Q: What does DFT-HSE06 give for a (10-10) slab of trigonal Pd2Cu7 in P-31m (d_slab = 7.8 Å) (remark: doubtful: it includes the strain energy of another functional's geometry)?
A: The surface formation energy is 1.5 J/m2.

Task: estimate the GAM result for a (101) slab of tetragonal CoAg2Cu2 in I4/mmm (d_slab = 8.1 Å) (remark: doubtful: it includes the strain energy of another functional's geometry).
Answer: surface formation energy 1.3 J/m2

Task: estimate the MACE-MPA-0 (machine-learned potential) result for a (010) slab of orthorhombic Ni2VP3 in Pmc2_1 (d_slab = 8.6 Å).
Answer: surface formation energy 1.7 J/m2

Task: estimate the DFT-PBEsol result for a (100) slab of tetragonal CaAg2GaS4 in I-42m (d_slab = 16.9 Å).
Answer: surface formation energy 0.4 J/m2

Task: estimate the HISS+SOC result for a (100) slab of tetragonal BaBiS2F in P4/nmm (d_slab = 8.4 Å) (remark: doubtful: it includes the strain energy of another functional's geometry).
Answer: surface formation energy 0.3 J/m2

Q: What does DFT-HSE06 give for the (100) surface of TiMo in Pmmn (8.9 Å film) (remark: doubtful: it includes the strain energy of another functional's geometry)?
A: The surface formation energy is 2.5 J/m2.

Task: estimate the DFT-PBEsol result for a (010) slab of orthorhombic MnVSb2O8 in Cmmm (d_slab = 9.8 Å).
Answer: surface formation energy 0.6 J/m2

Q: What does PET-OMAD-S (machine-learned potential) give for a (010) slab of orthorhombic RhPd5 in Cmmm (d_slab = 17.4 Å)?
A: The surface formation energy is 1.7 J/m2.

Q: What does DFT-HSE06 give for a (10-10) slab of trigonal Zr2Ni4ZnAl in P-3m1 (d_slab = 10.5 Å) (remark: doubtful: it includes the strain energy of another functional's geometry)?
A: The surface formation energy is 2.3 J/m2.

Q: What does DFT-r2SCAN give for a (10-10) slab of hexagonal Ta2NiAl3 in P6_3/mmc (d_slab = 13.2 Å)?
A: The surface formation energy is 2.4 J/m2.

Task: estimate the vdW-DF3-opt1 result for a (001) slab of monoclinic zinc tungstate in P2_1/c (d_slab = 7.7 Å) (remark: doubtful: it includes the strain energy of another functional's geometry).
Answer: surface formation energy 1.1 J/m2

Task: estimate the MACE-MPA-0 (machine-learned potential) result for a (101) slab of tetragonal NiAu4Cu5 in P4/mmm (d_slab = 11.0 Å).
Answer: surface formation energy 1.1 J/m2

Q: What does DFT-r2SCAN give for a (010) slab of orthorhombic ordered Mg0.5Zn0.5Te in Pna2_1 (d_slab = 8.9 Å)?
A: The surface formation energy is 0.3 J/m2.

Q: What does AM05 give for a (001) slab of orthorhombic yttrium sesquitelluride in Fddd (d_slab = 12.9 Å) (remark: doubtful: it includes the strain energy of another functional's geometry)?
A: The surface formation energy is 0.4 J/m2.

Task: estimate the vdW-DF3-opt2 result for a (11-20) slab of rhombohedral Hf2PSe in R3m (d_slab = 7.2 Å) (remark: doubtful: it includes the strain energy of another functional's geometry).
Answer: surface formation energy 1.5 J/m2

Q: What does r2SCAN+SOC give for a (001) slab of monoclinic TiBi4 in C2/c (d_slab = 9.0 Å) (remark: doubtful: it includes the strain energy of another functional's geometry)?
A: The surface formation energy is 0.4 J/m2.